Calculated properties

Ba5Ag2Sn intermetallic (Fmmm), neutral native Ag interstitial, 32 atoms/cell; HSEsol; DOS near E_F (about ±0.4 eV) 0.735 states/eV per atom
zirconium aluminum nitride (Zr3AlN) (Cmcm); PBEsol; DOS near E_F (about ±0.4 eV) 0.614 states/eV per atom
ordered Zr2.5Ti0.5Si2 (P4/m); r2SCAN; DOS near E_F (about ±0.4 eV) 0.737 states/eV per atom; Ti3Si2–Zr3Si2 mixing energy (P4/mbm endmembers as reference) 2.418 meV per atom
silver gallium bismuth sulfide (Ag3GaBi3S8) (R-3m), neutral Ga-on-Ag antisite, 30 atoms/cell; r2SCAN; DOS near E_F (about ±0.4 eV) 0.067 states/eV per atom
MgNiZn11 (P-1), neutral O interstitial, 26-atom cell; HSE06; DOS near E_F (about ±0.4 eV) 0.233 states/eV per atom
CrCo7 intermetallic (P-6m2); PBEsol (remark: doubtful); DOS near E_F (about ±0.4 eV) 1.068 states/eV per atom; spin polarisation near the Fermi level -24.30 %; maximum site-projected spin moment 1.553 Bohr magnetons
HfPt6Ag intermetallic (P4/mmm), neutral Ag-on-Hf antisite, 32 atoms/cell; r2SCAN+SOC; DOS near E_F (about ±0.4 eV) 0.812 states/eV per atom
hafnium nitride (Hf5N2) (P-1), Bi substitutional on Hf (site 3 of 3), 1/20 substitution; MS-PBEl; DOS near E_F (about ±0.4 eV) 0.557 states/eV per atom
calcium ruthenium rhodium silicide (Ca2RuRh3Si4) (P-4m2), Au substitutional on Rh (site 2 of 3), 1/12 substitution; r2SCAN; DOS near E_F (about ±0.4 eV) 0.380 states/eV per atom
magnesium yttrium platinum germanide (MgY2Pt3Ge4) (P-4m2), neutral Pt-on-Ge antisite (site 2 of 3), 30 atoms/cell; PBEsol; DOS near E_F (about ±0.4 eV) 0.437 states/eV per atom
palladium mercury selenide (Pd5HgSe) (P4/mmm); PBEsol; DOS near E_F (about ±0.4 eV) 0.359 states/eV per atom
MgLaPt (P31m), neutral C interstitial, 27-atom cell; HSE06; DOS near E_F (about ±0.4 eV) 0.547 states/eV per atom
Nb8Ni3Pt intermetallic (I4mm); HISS; DOS near E_F (about ±0.4 eV) 0.661 states/eV per atom; Nb2Pt–Nb2Ni mixing energy (P4/nmm endmembers as reference) -5.331 meV per atom
cubic Laves phase PuRh2, Ni substitutional on Rh, 1/16 substitution; PBEsol; DOS near E_F (about ±0.4 eV) 2.208 states/eV per atom; spin polarisation near the Fermi level 75.52 %; total spin moment m_s of the cell 38.56 Bohr magnetons; maximum site-projected spin moment 4.806 Bohr magnetons
MgZrPd (P31m), neutral Pd vacancy (6-fold site), 27-atom cell; HSE06; DOS near E_F (about ±0.4 eV) 0.642 states/eV per atom
vanadium nickel silicide (VNi6Si) (P4/mmm), neutral vanadium vacancy, 32 atoms/cell; PBEsol; DOS near E_F (about ±0.4 eV) 0.798 states/eV per atom
Nb2RhCo2 intermetallic (P4/mbm), neutral Co vacancy, 30 atoms/cell; PBEsol; DOS near E_F (about ±0.4 eV) 0.939 states/eV per atom
Hf2Nb2C3 (P-1); r2SCAN; DOS near E_F (about ±0.4 eV) 0.305 states/eV per atom
Pt3TaTeSe7, 2D slab; r2SCAN+SOC; DOS near E_F (about ±0.4 eV) 0.411 states/eV per atom
Au4CuInSn6 intermetallic (P1); OFR2; DOS near E_F (about ±0.4 eV) 0.394 states/eV per atom
titanium niobium nitride (Ti3NbN) (Pm-3m), neutral N vacancy, 35 atoms/cell; r2SCAN; DOS near E_F (about ±0.4 eV) 0.721 states/eV per atom
TiWMn4 intermetallic (F-43m), Zr substitutional on Ti, 1/4 substitution; r2SCAN; DOS near E_F (about ±0.4 eV) 1.339 states/eV per atom
Si3C (P-3m1), neutral Si vacancy (next to 4 Si), 32 atoms/cell; GFN1-xTB (tight binding); DOS near E_F (about ±0.4 eV) 0.233 states/eV per atom
TaRuRhNi intermetallic (Pmmm), Fe substitutional on Ru, 1/8 substitution; PBEsol; DOS near E_F (about ±0.4 eV) 0.810 states/eV per atom; spin polarisation near the Fermi level -3.71 %; total spin moment m_s of the cell 3.227 Bohr magnetons; maximum site-projected spin moment 2.118 Bohr magnetons
ZrNbW4 intermetallic (F-43m), Sc substitutional on Zr, 1/4 substitution; BLYP; DOS near E_F (about ±0.4 eV) 0.573 states/eV per atom
Co2NiAl5 intermetallic (R-3m), Hg substitutional on Al (site 3 of 3), x_Hg = 20%; LAK; DOS near E_F (about ±0.4 eV) 0.507 states/eV per atom; spin polarisation near the Fermi level -43.60 %; total spin moment m_s of the cell 4.443 Bohr magnetons; maximum site-projected spin moment 1.887 Bohr magnetons
Au5GaSn4 intermetallic (P1); v2-sregTM; DOS near E_F (about ±0.4 eV) 0.402 states/eV per atom
tantalum niobium vanadium carbide (Ta4NbV3C8) (Pmm2); HSE06; DOS near E_F (about ±0.4 eV) 0.306 states/eV per atom
lanthanum rhodium indium silicide (La3RhIn3Si2) (P31m), neutral Si vacancy, 27 atoms/cell; AM05; DOS near E_F (about ±0.4 eV) 0.541 states/eV per atom
Zr3Au2In intermetallic (P4/mmm), neutral Zr vacancy (next to 8 Au and 4 Zr), 24 atoms/cell; HSE12s; DOS near E_F (about ±0.4 eV) 0.741 states/eV per atom
La3Ir intermetallic (Pnma); HSE06; DOS near E_F (about ±0.4 eV) 0.948 states/eV per atom
Nb2Pd9In (P4/mmm), Zn substituting for Pd (site 4 of 4), 1 in 18; r2SCAN; DOS near E_F (about ±0.4 eV) 0.748 states/eV per atom